Calculated properties

RbDy(SeO4)2 (space group P-3, trigonal) by DFT (r2SCAN) => mean Bader charge on rubidium atoms 0.91 e, mean Bader charge on dysprosium atoms 2.33 e, mean Bader charge on selenium atoms 3.02 e, mean Bader charge on oxygen atoms -1.16 e
Sr2Pd2Sn (space group Fdd2, orthorhombic) by DFT (r2SCAN) => mean Bader charge on strontium atoms 1.34 e, mean Bader charge on palladium atoms -1.06 e, mean Bader charge on tin atoms -0.56 e
MoPt2Cu (space group Pmmm) by DFT (r2SCAN) => mean Bader charge on molybdenum atoms 1.01 e, mean Bader charge on platinum atoms -0.63 e, mean Bader charge on copper atoms 0.26 e
MgPd5Zn6 (space group Immm, orthorhombic) by DFT (r2SCAN) => mean Bader charge on magnesium atoms 1.59 e, mean Bader charge on palladium atoms -0.65 e, mean Bader charge on zinc atoms 0.28 e
Ag12ZnAl6 (space group R-3, rhombohedral) by DFT (r2SCAN) => mean Bader charge on silver atoms -0.46 e, mean Bader charge on zinc atoms 0.34 e, mean Bader charge on aluminum atoms 0.86 e
LiFeAlF6 (space group P42nm, tetragonal) by r²SCAN+U => mean Bader charge on lithium atoms 0.93 e, mean Bader charge on iron atoms 1.62 e, mean Bader charge on aluminum atoms 2.64 e, mean Bader charge on fluorine atoms -0.86 e
Sc2Fe3Rh (space group P63/mmc, hexagonal) by DFT (r2SCAN) => mean Bader charge on scandium atoms 1.48 e, mean Bader charge on iron atoms -0.45 e, mean Bader charge on rhodium atoms -1.60 e
Cu4As (space group I4/m, tetragonal) by DFT (r2SCAN) => mean Bader charge on copper atoms 0.10 e, mean Bader charge on arsenic atoms -0.41 e
Ti2NbRh2Al5 (space group P4/mbm, tetragonal) by DFT (r2SCAN) => mean Bader charge on titanium atoms 1.36 e, mean Bader charge on niobium atoms -0.06 e, mean Bader charge on rhodium atoms -3.53 e, mean Bader charge on aluminum atoms 0.88 e
NaBiCr2O8 (space group I-4m2, tetragonal) by DFT (r2SCAN) => mean Bader charge on sodium atoms 0.90 e, mean Bader charge on bismuth atoms 2.20 e, mean Bader charge on chromium atoms 2.19 e, mean Bader charge on oxygen atoms -0.94 e
Mg6PtGa (space group I4/mmm) by DFT (r2SCAN) => mean Bader charge on magnesium atoms 0.89 e, mean Bader charge on platinum atoms -3.60 e, mean Bader charge on gallium atoms -1.75 e
YSnS (space group P4/nmm, tetragonal) by DFT (r2SCAN) => mean Bader charge on yttrium atoms 1.90 e, mean Bader charge on tin atoms -0.47 e, mean Bader charge on sulfur atoms -1.43 e
V4NiRu5 (space group P4/mmm, tetragonal) by DFT (r2SCAN) => mean Bader charge on vanadium atoms 1.14 e, mean Bader charge on nickel atoms -0.08 e, mean Bader charge on ruthenium atoms -0.90 e
CaPaMo2O8 (space group I-4, tetragonal) by r²SCAN+U => mean Bader charge on calcium atoms 1.62 e, mean Bader charge on protactinium atoms 3.02 e, mean Bader charge on molybdenum atoms 2.46 e, mean Bader charge on oxygen atoms -1.19 e
tungsten by DFT (r2SCAN) => mean Bader charge on tungsten atoms 0.00 e
C6H17NO2P2 (space group P-1) by r²SCAN+rVV10 => mean Bader charge on carbon atoms -0.62 e, mean Bader charge on hydrogen atoms 0.09 e, mean Bader charge on phosphorus atoms 3.21 e, mean Bader charge on oxygen atoms -1.54 e, mean Bader charge on nitrogen atoms -1.08 e
K6AlP3 (space group P21/m, monoclinic) by r²SCAN+rVV10 => mean Bader charge on potassium atoms 0.73 e, mean Bader charge on aluminum atoms 1.90 e, mean Bader charge on phosphorus atoms -2.10 e
Pd8Ga2Bi (space group C2/m, monoclinic) by DFT (r2SCAN) => mean Bader charge on palladium atoms -0.25 e, mean Bader charge on gallium atoms 0.69 e, mean Bader charge on bismuth atoms 0.58 e
La3YIn12 (space group P4/mmm, tetragonal) by DFT (r2SCAN) => mean Bader charge on lanthanum atoms 1.22 e, mean Bader charge on yttrium atoms 1.47 e, mean Bader charge on indium atoms -0.43 e
Rb2RaCd2O4 (space group C2/m, monoclinic) by DFT (r2SCAN) => mean Bader charge on rubidium atoms 0.82 e, mean Bader charge on radium atoms 1.56 e, mean Bader charge on cadmium atoms 1.04 e, mean Bader charge on oxygen atoms -1.32 e
BaSr2TeO6 (space group R-3, rhombohedral) by DFT (r2SCAN) => mean Bader charge on barium atoms 1.57 e, mean Bader charge on strontium atoms 1.63 e, mean Bader charge on tellurium atoms 3.40 e, mean Bader charge on oxygen atoms -1.37 e
NbV6W (space group Amm2, orthorhombic) by DFT (r2SCAN) => mean Bader charge on niobium atoms -0.16 e, mean Bader charge on vanadium atoms 0.26 e, mean Bader charge on tungsten atoms -1.40 e
RhPd2Sn4 (space group R-3m, rhombohedral) by DFT (r2SCAN) => mean Bader charge on rhodium atoms -0.72 e, mean Bader charge on palladium atoms -0.72 e, mean Bader charge on tin atoms 0.54 e
Ta2V3Rh (space group P63/mmc, hexagonal) by DFT (r2SCAN) => mean Bader charge on tantalum atoms 0.59 e, mean Bader charge on vanadium atoms 0.26 e, mean Bader charge on rhodium atoms -1.96 e
Ba3HfF10 (space group Cmcm, orthorhombic) by DFT (r2SCAN) => mean Bader charge on barium atoms 1.74 e, mean Bader charge on hafnium atoms 2.92 e, mean Bader charge on fluorine atoms -0.81 e
Hg2BrF2 (space group P-1, triclinic) by r²SCAN+rVV10 => mean Bader charge on mercury atoms 0.89 e, mean Bader charge on bromine atoms -0.37 e, mean Bader charge on fluorine atoms -0.71 e
Fr3La(AsO4)2 (space group P-3m1, trigonal) by DFT (r2SCAN) => mean Bader charge on francium atoms 0.89 e, mean Bader charge on lanthanum atoms 2.27 e, mean Bader charge on arsenic atoms 2.78 e, mean Bader charge on oxygen atoms -1.31 e
Li3BaFeN3 (space group R-3, rhombohedral) by DFT (r2SCAN) => mean Bader charge on lithium atoms 0.86 e, mean Bader charge on barium atoms 1.41 e, mean Bader charge on iron atoms 0.97 e, mean Bader charge on nitrogen atoms -1.66 e
Ag5Cr2Cl12 (space group C2/m, monoclinic) by r²SCAN+U => mean Bader charge on silver atoms 0.68 e, mean Bader charge on chromium atoms 1.66 e, mean Bader charge on chlorine atoms -0.56 e
Ca2LaYSe4 (space group P2/m) by r²SCAN+rVV10 => mean Bader charge on calcium atoms 1.44 e, mean Bader charge on lanthanum atoms 1.57 e, mean Bader charge on yttrium atoms 1.76 e, mean Bader charge on selenium atoms -1.55 e
AlVO3 (space group P1) by r²SCAN+U => mean Bader charge on aluminum atoms 2.58 e, mean Bader charge on vanadium atoms 1.90 e, mean Bader charge on oxygen atoms -1.49 e
Mn3NiPt4 (space group I4/mmm, tetragonal) by DFT (r2SCAN) => mean Bader charge on manganese atoms 0.97 e, mean Bader charge on nickel atoms 0.33 e, mean Bader charge on platinum atoms -0.81 e